Computed values

At the PET-OMat-S (machine-learned potential) level, FeGa2Si [P63/mmc, no. 194] (biaxial ε_∥ = -3.6%, (0001) plane) shows an energy relative to the unstrained structure of 40.16 meV per atom and an average in-plane normal stress (+ tensile, − compressive) of -13.82 GPa.

At the GGA-PBEsol level, wurtzite BN ([1-100], [11-20] shear strain component = +3.38%) shows an energy relative to the unstrained structure of 8.473 meV per atom and a τ of 13.66 GPa.

At the LDA level, NaCdPO4 [I-4, no. 82] (biaxial ε_∥ = -1.5%, (100) plane) shows an energy relative to the unstrained structure of 1.498 meV per atom and an average in-plane normal stress (+ tensile, − compressive) of -1.113 GPa.

At the GGA-PBEsol level, In2GaP3 [I-4m2, no. 119] (biaxial ε_∥ = -1.5%, (001) plane) shows an energy relative to the unstrained structure of 3.548 meV per atom and an average in-plane normal stress (+ tensile, − compressive) of -1.598 GPa.